## GaAl₃N₂Bi₂ [#35], same cell size and shape as GaAl₃N₂Sb₂
DFT (PBEsol) results
lowest zone-centre optic mode frequency (negative when imaginary): -98.71 cm-1

## Ru₂PtAl₃ [#65]
PET-OMAD-S (machine-learned potential) results
lowest zone-centre optic mode frequency (negative when imaginary): 113.9 cm-1

## TlInCd₂F₄Cl₂ [#107], external pressure of 1 GPa
r2SCAN meta-GGA results
lowest zone-centre optic mode frequency (negative when imaginary): 42.98 cm-1

## Li₂MgSnTe₄ [#10]
r2SCAN meta-GGA results
lowest zone-centre optic mode frequency (negative when imaginary): 37.65 cm-1

## CsRbTeSe [#156]
DFT (PBEsol) results
lowest zone-centre optic mode frequency (negative when imaginary): 45.63 cm-1

## AlNb5 [Cmmm], at 7.5 GPa
DFT (PBEsol) results
lowest zone-centre optic mode frequency (negative when imaginary): 109.7 cm-1

## In2GaAuO6 [P-1]
DFT (PBEsol) results
lowest zone-centre optic mode frequency (negative when imaginary): 94.32 cm-1
average high-frequency dielectric constant: 6.087
orientationally averaged refractive index in the long-wavelength limit: 2.467

## Zr₃PtCu₂Al₃ [#189]
EAM (force field) results
remark: doubtful: it relaxed to a cell whose proportions differ from the given one's by over 8%
lowest zone-centre optic mode frequency (negative when imaginary): 62.54 cm-1

## Li₄CuNF₂ [#71]
DFT (PBEsol) results
lowest zone-centre optic mode frequency (negative when imaginary): -140.4 cm-1

## CuZnGe [#216], same cell size and shape as AuZnGe
AM05 results
lowest zone-centre optic mode frequency (negative when imaginary): 92.54 cm-1

## YNbO4 [P2/c]
DFT (PBEsol) results
lowest zone-centre optic mode frequency (negative when imaginary): 142.6 cm-1
average high-frequency dielectric constant: 4.982
directionally averaged lattice thermal conductivity κ_L at 300 K: 6.523 W m⁻¹ K⁻¹
isotopically pure lattice thermal conductivity κ_pure at 300 K, averaged over x, y and z: 6.525 W m⁻¹ K⁻¹
orientationally averaged refractive index in the long-wavelength limit: 2.232

## NiPt₃Co₄ [#21]
PET-OMat-S (machine-learned potential) results
lowest zone-centre optic mode frequency (negative when imaginary): 71.92 cm-1

## ZrTaSe₂Te₂ [#156]
r²SCAN+rVV10 results
lowest zone-centre optic mode frequency (negative when imaginary): 23.43 cm-1

## TiV2RuN4 [P-3m1]
DFT (PBEsol) results
lowest zone-centre optic mode frequency (negative when imaginary): 112.4 cm-1
phonon-limited basal-plane resistivity at 300 K: 24.18 μΩ cm
c-axis electron-phonon resistivity at 300 K: 163.5 μΩ cm
electron-phonon interaction constant lambda: 0.579
electronic mean free path ℓ at 300 K: 3.465 nm

## indium orthovanadate (InVO₄) [#216]
DFT (PBEsol) results
lowest zone-centre optic mode frequency (negative when imaginary): -52.70 cm-1

## MgHfPd₂ [#225]
HSE12+SOC results
lowest zone-centre optic mode frequency (negative when imaginary): 97.45 cm-1

## NiAs-type magnesium telluride [#194], +4.5% shear deformation between [11̄00] and [112̄0]
DFT-LDA results
lowest zone-centre optic mode frequency (negative when imaginary): 95.07 cm-1
average high-frequency dielectric constant: 9.123
orientationally averaged refractive index in the long-wavelength limit: 3.021

## Sr₆PbO₈ [#225]
MACE-MPA-0 (machine-learned potential) results
lowest zone-centre optic mode frequency (negative when imaginary): 68.73 cm-1

## BaInN [P4/nmm]
HSE06 hybrid DFT results
lowest zone-centre optic mode frequency (negative when imaginary): 58.26 cm-1

## Al3NPAs [Imm2], at 10 GPa
DFT (PBEsol) results
lowest zone-centre optic mode frequency (negative when imaginary): 76.52 cm-1
directionally averaged lattice thermal conductivity κ_L at 300 K: 15.37 W m⁻¹ K⁻¹
isotopically pure lattice thermal conductivity κ_pure at 300 K, averaged over x, y and z: 15.37 W m⁻¹ K⁻¹

## LaLuCu₂O₂Se₂ [#99], biaxially strained by +1% in the (100) plane
r2SCAN meta-GGA results
lowest zone-centre optic mode frequency (negative when imaginary): 42.55 cm-1
average high-frequency dielectric constant: 7.298
orientationally averaged refractive index in the long-wavelength limit: 2.702

## SrPtAs₂ [#10]
PET-OMAD-S (machine-learned potential) results
lowest zone-centre optic mode frequency (negative when imaginary): 79.83 cm-1

## CaRh₂GaSi [#107]
DFT (PBEsol) results
lowest zone-centre optic mode frequency (negative when imaginary): 152.7 cm-1

## Zn7Se4S2Te [Cm], +5.4% shear strain between [001] and [010]
DFT (PBEsol) results
lowest zone-centre optic mode frequency (negative when imaginary): 38.60 cm-1

## silicon(IV) oxide (SiO₂) [#182], +2.4% strain along the [0001] axis, no transverse cell relaxation
non-SCC DFTB (tight binding) results
lowest zone-centre optic mode frequency (negative when imaginary): 43.70 cm-1

## Hf₂Ti₃NbN₆ [#187]
DFT (PBEsol) results
lowest zone-centre optic mode frequency (negative when imaginary): 69.47 cm-1
phonon-limited basal-plane resistivity at 300 K: 58.97 μΩ cm
c-axis electron-phonon resistivity at 300 K: 22.30 μΩ cm
electron-phonon interaction constant lambda: 0.436
electronic mean free path ℓ at 300 K: 5.176 nm

## TiMo2AlC2 [P63/mmc]
SevenNet-0 (machine-learned potential) results
lowest zone-centre optic mode frequency (negative when imaginary): 39.45 cm-1

## TaAu [#129], uniaxially strained by +2.4% along [100]
EAM (force field) results
lowest zone-centre optic mode frequency (negative when imaginary): 46.84 cm-1

## PtPdSi₄ [#123], external pressure of 15 GPa
HISS results
lowest zone-centre optic mode frequency (negative when imaginary): 91.27 cm-1

## Ga₂Al₂N₃P [#156], biaxially strained by +0.8% in the (0001) plane
HSE06 hybrid DFT results
lowest zone-centre optic mode frequency (negative when imaginary): 78.33 cm-1

## Sc₂PtPd [#225]
PET-MAD-S 1.6 (machine-learned potential) results
lowest zone-centre optic mode frequency (negative when imaginary): 69.36 cm-1

## AlB₂P₂Sb [#156]
SevenNet-l3i5 (machine-learned potential) results
lowest zone-centre optic mode frequency (negative when imaginary): 105.6 cm-1